Ti2Te3 (P-31c), -1.6% uniaxial strain along [0001]
functional: DFT-r2SCAN
electronic density of states near the Fermi level (within about 0.4 eV): 0.725 states/eV per atom
strain energy per atom: 1.616 meV per atom
tension-positive uniaxial stress: -1.190 GPa

Sn2GeC (P3m1)
functional: DFT (LDA)
remark: doubtful: it includes the strain energy of another functional's geometry
E_f: 0.70 eV per atom

HfS2, sheet
functional: DFT-HSE06
calculated band gap: 2.02 eV

Ge2As2Te5 (P-3m1, trigonal), P-3m1 chemical order, 43% hetero-pairs
functional: DFT (LDA)
remark: doubtful: it includes the strain energy of another functional's geometry
energy measured from that of the P-3m1 ordering with an unlike-pair fraction of 29%: 4.383 meV per atom